Simulation summary

trigonal Ir3PtB(10-12) (space group No. 164); r²SCAN; surface energy σ 1.99 J/m²
monoclinic K2BeO2(10-2) (space group No. 14); r²SCAN; surface energy σ 0.41 J/m²
hexagonal YIr3B2(10-11) (space group No. 191); r2SCAN+rVV10; surface energy σ 2.30 J/m²
orthorhombic Mo3GaB3(010) (space group No. 63); r2SCAN+rVV10; surface energy σ 1.69 J/m²
trigonal BaLaAu2Ge2(01-12) (space group No. 164); GGA-PBE; surface energy σ 0.66 J/m²
LiLa2CCl2 (space group P-3m1), (0001) surface; r²SCAN; surface energy σ 0.35 J/m²
cubic YRhTe(210) (space group No. 216); r2SCAN+rVV10; surface energy σ 1.32 J/m²
tetragonal PbCe2N2(103) (space group No. 139); r²SCAN; surface energy σ 0.66 J/m²
cubic Li2PtAl(110) (space group No. 216); r²SCAN; surface energy σ 1.11 J/m²
trigonal V6C2N(0001) (space group No. 162); r²SCAN; surface energy σ 3.44 J/m²
tetragonal SrNiN(100) (space group No. 131), ISPIN = 1; r²SCAN; surface energy σ 1.33 J/m²
NiAs-type nickel polonide(11-20), another termination, nonmagnetic calculation; r2SCAN+rVV10; surface energy σ 0.78 J/m²